DFT results

CHf2N (space group P4/mmm)
functional: DFT-LDA
DOS near EF (about ±0.4 eV): 0.213 states/eV per atom